Computed values

Cu solute atom at the [1-10]-axis Σ3 symmetric tilt CSL boundary on the (111) plane of bcc Mo, 1 solute atom per 0.69 nm² / RPBE (remark: the same calculation in r2SCAN missed its lab check) / segregation energy at the preferred site with respect to the substitutional position in bulk Mo (negative = exothermic): -0.88 eV